Calculated properties

formula, case, method, remark, Gibbs free energy barrier at 25 °C (largest rise from the reactants or any preceding minimum) [kJ mol⁻¹], log10 of the reaction rate per bond in 1/s from the Eyring equation at 25 °C with 1 M etchant
Si–O bond cleavage at SiF2-O in the SiF2O(SiH2O) ring (a cluster model of strained SiO2) by HF in aqueous solution, "1 M etchant, 3 more waters treated explicitly, associative channel", PBE0-D3(BJ)/SMD//B3LYP-D4, "this method missed its lab check; rough, as its top isn't a saddle", 45.3, 4.9